DFT results

| Formula | Symmetry | Case | Theory | Remark | Result |
|---|---|---|---|---|---|
| boron nitride (BN) | F-43m | 30° Shockley partial, Burgers vector 1/6⟨112⟩, line along ⟨110⟩, glide plane (111), core structure: shuffle set, without the glide set's core column, dipole array with cores 12 Å apart | DFT-r2SCAN | this method missed its lab check | E_core − E_core(lowest structure in r2SCAN), B/N core average 0.946 eV/Å |
| gallium antimonide (GaSb) | F-43m | perfect 60° dislocation, Burgers vector 1/2⟨110⟩, line along ⟨110⟩, glide plane (111), core structure: Ga core: glide set, with a 5/7 ring and a single period; Sb core: glide set, with a 5/7 ring and its core atoms paired along the line, dipole array with cores 21 Å apart | DFT-r2SCAN | this method missed its lab check | E_core − E_core(lowest structure in r2SCAN), Ga/Sb core average 0.020 eV/Å |